First-principles data

With r²SCAN+U shifted to the HSE06 gap, we obtain for VOHF in P212121 an energy at which direct absorption first reaches 1 per micrometre of 4.51 eV, a theoretical absorption threshold measured from the band-gap energy of 1.08 eV, an energy at which direct absorption first reaches 10 per micrometre of 5.19 eV, an optical absorption coefficient for vertical transitions at a wavelength of 589 nm of 0.00 per μm and a photovoltaic efficiency limit of a 0.5 μm film from direct optical transitions of 0.1 %.

With r²SCAN shifted to the HSE06 gap, we obtain for PrSbO4 in P21/c (remark: 4f levels left out) an energy at which direct absorption first reaches 1 per micrometre of 5.27 eV, a theoretical absorption threshold measured from the band-gap energy of 0.30 eV, an energy at which direct absorption first reaches 10 per micrometre of 5.94 eV, an optical absorption coefficient for vertical transitions at a wavelength of 589 nm of 0.00 per μm and a photovoltaic efficiency limit of a 0.5 μm film from direct optical transitions of 0.0 %.